Computed values

crystal & symmetry & functional & volume [Å³ per atom] \\
\hline
BaAg$_6$In$_6$ & Immm & DFT (r2SCAN) & 22 \\